With B3LYP-D4/C-PCM, we obtain for the third transition state in the aqueous cleavage of the Y-O bond of YCl2(H2O)-OY(OH)2(H2O) (a cluster model of Y2O3) by H3PO4 (3 further explicit waters, etchant at 1 mol/L, a path on which the metal first binds the new group; at this point: H transfer) an Y–O(leaving group) distance of 2.451 Å and an imaginary frequency (absolute value) of 823 cm^-1.